Simulation summary

With rVV10, we obtain for Ta substituting for Ni in O1-NiO2 in P-3m1 (1 in 9) (remark: doubtful: a missing or small moment may come from starting with too little spin, or none) a calculated gap between filled and empty levels of 0.000 eV.